Simulation summary

Crystal	Space group	Functional	n_o(589 nm)	Refractive index along the c axis at 589 nm
rhombohedral CrPHS	No. 160	r2SCAN+rVV10 shifted to the HSE06 gap	4.24	3.18
tetragonal Li2NdDyO2Se2	No. 99	r2SCAN shifted to the HSE06 gap	2.37	2.27